Zr$_4$Zn$_{12}$H (C2/m) | r²SCAN | net moment 0.00 μB/atom
NaAl$_5$ON$_5$H (C2/m) | r²SCAN | net moment 0.00 μB/atom
TlMoO$_3$ (Pm$\bar{3}$m) | r2SCAN+rVV10 | net moment 0.00 μB/atom
Cs$_3$NbS$_4$ (Pnma) | HSE06 | net moment 0.00 μB/atom
MnN (manganese mononitride) (P4/mmm) | r²SCAN | net moment 0.17 μB/atom
NiAs-type niobium(II) sulfide | r²SCAN | net moment 0.00 μB/atom
Sr$_2$LaV$_2$O$_7$ (C2/m) | r²SCAN | net moment 0.00 μB/atom
SrCaY2Co2Ru2Si4 (P4mm) | r²SCAN (remark: the magnetic order is undecided) | net moment 0.14 μB/atom